Computed values

Crystal	Space group	Method	Calculated lowest direct bandgap [eV]	Directional harmonic mean hole mass ⟨1/mh*⟩⁻¹ [m_e]
SnGe8Si3	Pmm2	HSEsol	0.598	0.124